Calculated properties

formula	case	functional	remark	result
Re(0001) with 3.8 F per nm² on its terrace	etch step *ReF3 + *F → ReF4(g) (the Re is an adatom, and takes F from the terrace), 1.05 nm² cell	r2SCAN+rVV10	not checked against measurements; the path was followed in a higher electronic state	surface reaction energy before product desorption 0.27 eV
dehydrated a-SiO₂ (1.4 free OH nm⁻², strained and exposed Si)	reaction AsH3 → AsH2* + H* (with the H going to the surface's O, opening one of the surface's Si-O bonds), supercell area of 1.45 nm²	optB88-vdW//r2SCAN+rVV10	not checked against measurements; one patch of a glass that a learned potential made; the slab has a lower form	E(adsorbed products) − E(separated reactants) -1.26 eV
Cl-covered Rh(111) (1.0 Cl atoms per nm² on the terrace)	etch step *RhCl + *Cl → RhCl2(g) (the Rh is an adatom, and takes Cl from the terrace), cell area 0.99 nm²	r2SCAN+rVV10	not checked against measurements; r2SCAN+rVV10's magnetism here may be an artefact; the open-shell product is less sure	ΔE_rxn (to separated products) 4.37 eV; ΔE_des of the gaseous product 4.56 eV
the reaction cyclo[C(CCH)CHCHCHCHCH]* → cyclo[C(CCH)CCHCHCHCH]* + H* on Mo(110) precovered with 10.7 O per nm²	1.12 nm² cell	RPBE//rev-vdW-DF2	not checked against measurements; the layer rearranges into a higher form than its reference, and a lower one may exist; the layer rearranges into a lower form than its reference; the layer has a lower arrangement that the search missed	energy change of the surface reaction, each species adsorbed on its own 0.33 eV
CH₃C(CH)CHC(CH₂)CH₃* → CH₃C(C)CHC(CH₂)CH₃* + H* on Ru(0001)	-	rev-vdW-DF2	not checked against measurements	energy change of the surface reaction, each species adsorbed on its own -0.42 eV
CH₄* → CH₃* + H* on the Mo/N-terminated β-Mo₂N(001) surface	-	r2SCAN+rVV10//rev-vdW-DF2	not checked against measurements	energy change of the surface reaction, each species adsorbed on its own -0.05 eV
I-covered Cu(100) (3.9 I atoms per nm² on the terrace)	etch step *CuI + *I → CuI2(g) (the Cu is an adatom, and takes I from the terrace), cell area 1.01 nm²	rev-vdW-DF2//r2SCAN+rVV10	not checked against measurements	surface reaction energy before product desorption -0.02 eV; reaction energy to the adsorbed product in its lowest form found -0.31 eV
H-passivated Si(110)	reaction Cl(g) + H* → HCl(g) (abstraction by a radical) at a surface Si atom, surface supercell of 1.25 nm²	RPBE//r2SCAN+rVV10	not checked against measurements	ΔE_rxn from the separated reactants to the separated products -1.16 eV; E_rxn with the gaseous product still adsorbed, relative to the separated reactants -1.18 eV; energy of desorption of the gaseous product 0.02 eV
the reaction Al(Me-amd)I* → Al(Me-amd)* + I* on Al/Co-terminated CoAl(110)	Me-amd: N,N'-dimethylacetamidinate	rev-vdW-DF2	this method puts whole depositions too far uphill; a bond is so stretched that an adsorbate may be little more than its pieces	energy change of the surface reaction, each species adsorbed on its own -0.03 eV
reaction Ta(CH₃O)* → Ta* + CH₃O* on Si-terminated TaSi₂(101̄2)	-	RPBE//rev-vdW-DF2	this method puts whole depositions too far uphill	energy change of the surface reaction, each species adsorbed on its own 1.40 eV
the reaction HCN* → CH* + N* on Si-terminated Mo5Si3(110)	-	rev-vdW-DF2	not checked against measurements	energy change of the surface reaction, each species adsorbed on its own -0.75 eV
dissociation of adsorbed CH₂ into CH* and H* on Al-terminated RuAl(100)	-	optB88-vdW//rev-vdW-DF2	not checked against measurements	energy change of the surface reaction, each species adsorbed on its own 0.58 eV
slab of Si(111) whose top-layer atoms are each capped with one H	etch step (*Si)GeH2Cl → *SiH + GeHCl(g) (GeHCl leaving), in-plane cell area of 1.15 nm²	HSE06-D3(BJ)//r2SCAN+rVV10 with a ωB97M-V cluster correction	r2SCAN+rVV10 missed its lab check on desorption	reaction energy ΔE with the products at infinite separation 1.57 eV
BH₂Cl* → BHCl* + H* on W(110)	-	rev-vdW-DF2	not checked against measurements	energy change of the surface reaction, each species adsorbed on its own -0.04 eV
the reaction cyclo[CCH(O)CHCH2CHCH]* → cyclo[CCH(O)CHCHCHCH]* + H* on Ir(211)	-	RPBE//rev-vdW-DF2	not checked against measurements	energy change of the surface reaction, each species adsorbed on its own -0.48 eV
Br-covered Al(111) (0.9 Br atoms per nm² on the terrace)	etch step *Al + *Br → AlBr(g) (the Al is an adatom, and takes Br from the terrace), cell area 1.10 nm²	r2SCAN+rVV10	not checked against measurements	ΔE_rxn (to separated products) 1.19 eV; surface reaction energy before product desorption -0.26 eV; ΔE_des of the gaseous product 1.45 eV; reaction energy to the adsorbed product in its lowest form found -0.58 eV; E_des (from the most stable adsorbed form found) 1.77 eV
the reaction SiF3I* → SiF3* + I* on Si-terminated NbSi2(10-12)	-	RPBE//rev-vdW-DF2	not checked against measurements	energy change of the surface reaction, each species adsorbed on its own -1.09 eV
amorphous Al2O3 with 7.2 OH per nm²	reaction O-[C2H6ClSi]* + MoCl5 → O-MoCl4* + [C2H6ClSi]Cl at a full inhibitor layer of dichlorodimethylsilane (bound by SiMe2Cl2 + H* → SiC2H6Cl* + HCl; 3.6 per nm²), less one molecule per cell,, 1.11 nm² cell	rev-vdW-DF2//r2SCAN+rVV10	not checked against measurements; one patch of a glass that a learned potential made; the separated products may be too high; the slab has a lower form	ΔE_rxn (separated reactants → separated products) -0.38 eV
splitting of chemisorbed or physisorbed Al(C₂H₅)₂I into Al(C₂H₅)I* + C₂H₅* on aluminum-terminated θ-CuAl₂(001)	-	optB88-vdW//rev-vdW-DF2	this method puts whole depositions too far uphill	energy change of the surface reaction, each species adsorbed on its own -0.22 eV
NiSi(010) surface step CH₃CH₂CH(ad) → CH₃CH₂C(ad) + H(ad) (Ni/Si-terminated, cell edges b < a < c)	-	optB88-vdW//rev-vdW-DF2	not checked against measurements	energy change of the surface reaction, each species adsorbed on its own 0.24 eV
HI_ads → H_ads + I_ads on tetragonal-phase MoSi₂(112), Si-terminated	-	r2SCAN+rVV10//rev-vdW-DF2	not checked against measurements	energy change of the surface reaction, each species adsorbed on its own -1.99 eV
Cu native-oxide surrogate, Cu₂O(100) with 5.6 bridging OH per square nanometer	reaction [C2H3O2]* + Ru(EtCp)2 → EtCp* + [C2H3O2]Ru(EtCp)* (Ru(EtCp)2 = bis(ethylcyclopentadienyl)ruthenium) at a full inhibitor layer of acetic acid (bound by AcOH + OH* → C2H3O2* + H2O; 5.6 per nm²), less one molecule per cell,, supercell area of 1.43 nm²	optB88-vdW//r2SCAN+rVV10	not checked against measurements	E(adsorbed products) − E(separated reactants) 2.04 eV
reaction SiCH3* → CH3* + Si* on Si-terminated ZrSi2(021) (axes c < a < b)	-	optB88-vdW//rev-vdW-DF2	not checked against measurements	energy change of the surface reaction, each species adsorbed on its own -0.23 eV
porous carbon-doped oxide (SiCOH) with a methyl-to-silicon ratio of 2:3 (Si₂₇C₁₈O₄₅H₅₄ supercell)	reaction Si-CH3 + HCl → Si-Cl + CH4 of one molecule with one Si-CH3 bond, at a typical Si–C linkage of 1.83 Å, target Si bonded to 3 O and 1 C, leaving C to 3 H and 1 Si, with Si–C–X angles of 110°, 110° and 112°	rev-vdW-DF2 on r2SCAN+rVV10 geometries	the same calculation in r2SCAN+rVV10 missed its lab check on reaction energies; the glass is a bond-switching model	E(reacted glass) + E(gas-phase by-product) − E(pristine glass) − E(gas-phase reactant) -0.94 eV
dissociation of adsorbed Al(CH₂CHCH₂)I into adsorbed Al(CH₂CHCH₂) and I on the Al/Rh-terminated RhAl(110) surface	-	rev-vdW-DF2	this method puts whole depositions too far uphill	energy change of the surface reaction, each species adsorbed on its own -0.21 eV
CHCHCHCHCCH* → CHCHCH* + CHCCH* reaction on silicon-terminated PtSi(011) (axes b < a < c)	-	RPBE//rev-vdW-DF2	not checked against measurements	energy change of the surface reaction, each species adsorbed on its own 0.12 eV
conversion of adsorbed ScI₃ and adsorbed AlCl₂ into adsorbed AlCl₂I and adsorbed ScI₂ on Al/Sc-terminated Al₃Sc(111)	-	r2SCAN+rVV10//rev-vdW-DF2	this method puts whole depositions too far uphill	energy change of the surface reaction, each species adsorbed on its own 0.81 eV
OH-terminated amorphous Ta₂O₅ (4.7 OH nm⁻²)	reaction [C4H9O3P]H* + Ru(EtCp)2 → [C4H9O3P]Ru(EtCp)* + EtCpH (Ru(EtCp)2 = bis(ethylcyclopentadienyl)ruthenium) at a full inhibitor layer of butylphosphonic acid (bound by BuPO3H2 + OH* → PC4H10O3* + H2O; 4.7 per nm²), less one molecule per cell,, supercell area of 1.27 nm²	optB88-vdW//r2SCAN+rVV10	not checked against measurements; one patch of a glass that a learned potential made; the reference layer relaxed to a lower form; the slab has a lower form	E(adsorbed products) − E(separated reactants) -0.12 eV
the reaction TiBr* + H* → Ti* + HBr* on Al-terminated Al3Ti(110)	-	optB88-vdW//rev-vdW-DF2	this method puts whole depositions too far uphill; the program warned about an electronic state	energy change of the surface reaction, each species adsorbed on its own 2.30 eV
H-containing amorphous SiOCN (11 at.% H, simulated as Si₄₀O₄₀N₁₈C₁₀H₁₄)	reaction Si-O + H2 → Si-H + H-O of one molecule with one Si-O bond, lowest obtained in a survey of bonds of the same type	rev-vdW-DF2 on r2SCAN+rVV10 geometries	the same calculation in r2SCAN+rVV10 missed its lab check on reaction energies; the glass is a bond-switching model	product-state energy with the free molecule plus empty glass as the zero of energy (negative = more stable) 0.19 eV
bixbyite In₂O₃(111) with a bridging hydroxyl coverage of 3.4 OH/nm²	reaction O-InMe2* + O → O-InMe(CH2)* + OH (hydrogen abstraction by a radical; following O-H* + InMe3 → O-InMe2* + CH4; the grafted In is bonded to one O and one OH of the surface), surface supercell of 1.78 nm²	r2SCAN+rVV10	not checked against measurements	ΔE_rxn from the separated reactants to the separated products -0.24 eV
amorphous WO₃ with an OH density of 4.1 nm⁻², as a model of native W oxide	reaction HfCpCl3 → Hf(C5H5)Cl2* + Cl* (HfCpCl3 = trichloro(cyclopentadienyl)hafnium), supercell area of 1.46 nm²	ωB97M-V//r2SCAN+rVV10	not checked against measurements; one patch of a glass that a learned potential made	E(adsorbed products) − E(separated reactants) 0.02 eV